formula & symmetry & case & functional & remark & result & measured \\
\hline
Ge5C3 & P-43m & -1% uniaxial strain along [001] & PET-OMat-S (machine-learned potential) & without LO-TO splitting & highest phonon wavenumber at q = 0 (without LO–TO splitting) 600 cm-1 & - \\
ordered Hf$_{0.5}$Zr$_{0.5}$SnSe$_{4}$ & - & atomically thin sheet, uniaxially strained by +2.4% along a shortest lattice vector & PBEsol & - & lattice constant a 7.656 Å; lattice parameter b 13.13 Å; mean nearest-neighbour distance 2.686 Å; z$_{max}$ − z$_{min}$ of the atomic positions 3.162 Å; shortest Hf–X distance (X in the first shell) 2.668 Å; first-shell Hf bond distance (max.) 2.686 Å & - \\
K2NiF4 & I4/mmm & +1.5% shear strain between [100] and [001] & mBJ & - & maximum local spin moment 1.855 μB & unstrained K2NiF4 (K2NiF4 type, I4/mmm): ordered moment = 2 μB (for Ni) \\
NiMn & R$\bar{3}$m & +1.5% equibiaxial strain in (0001) & MACE-MPA-0 (machine-learned potential) & - & E$_{strain}$ 2.605 meV/atom; mean in-plane stress σ$_{∥}$ (positive = tensile) 2.317 GPa & - \\
TaWN$_{2}$ & P3m1 & - & PBE & - & ρ$_{calc}$ 12.96 g/cm³; mean nearest-neighbour distance 1.980 Å; lattice constant a 3.053 Å; lattice constant c 12.46 Å; average distance from the W site to its 4 nearest neighbors 2.062 Å & - \\
zinc-blende cadmium sulfide & F$\bar{4}$3m & +1.5% equibiaxial strain in (110) & PBE & - & electron effective mass 0.12 m_0 & unstrained CdS (wurtzite, P63mc): electron mass = 0.208 m_e \\
Zn$_{2}$PBr & P$\bar{6}$m2 & - & LDA & - & near-Fermi-level density of states (DOS, window half-width ≈ 0.2 eV) 0.147 states/eV per atom; Fermi-surface average of v$_{F}$ 3.491 10⁵ m/s; elastic stiffness c11 75.00 GPa; elastic stiffness c12 81.82 GPa; elastic stiffness c13 35.03 GPa; elastic stiffness c33 123.4 GPa & - \\
SrCu$_{2}$O$_{3}$ & Cmmm & pressurized to 3 GPa & r²SCAN & without LO-TO splitting & highest phonon wavenumber at q = 0 (without LO–TO splitting) 611 cm-1 & - \\
ZrS2 & P-3m1 & -1.5% biaxial strain in the (0001) plane & LDA & doubtful: it includes the strain energy of another functional's geometry & E$_{strain}$ -2.013 meV/atom & - \\
CdMnCl4 & - & sheet & r²SCAN & - & E$_{vac}$ − E$_{CBM}$ 3.78 eV & - \\
trigonal Hg₃SSeTe & P3m1, #156 & ε_biax = +1.6% in the (0001) plane & PBE & - & volume 32.1 Å3/atom & - \\
Hf$_{2}$V$_{2}$N$_{3}$ & R3m & - & LDA & - & near-Fermi-level density of states (DOS, window half-width ≈ 0.2 eV) 0.389 states/eV per atom & - \\
TiMoRu$_{3}$Co$_{3}$ & P4mm & - & TPSS & - & near-Fermi-level density of states (DOS, window half-width ≈ 0.2 eV) 1.148 states/eV per atom & - \\
ordered Sc$_{0.5}$Ga$_{0.5}$N & R$\bar{3}$m & - & PBEsol & - & electron effective mass 0.49 m_0 & - \\
GeSi2O6 & C2/c & on the lattice of TiSi2O6 & PBE & - & mean nearest-neighbour distance 1.668 Å; average distance from the Ge site to its 6 nearest neighbors 1.983 Å & - \\
TiMoSe2Te2 & Pm & - & LDA & - & volume 22.3 Å3/atom & - \\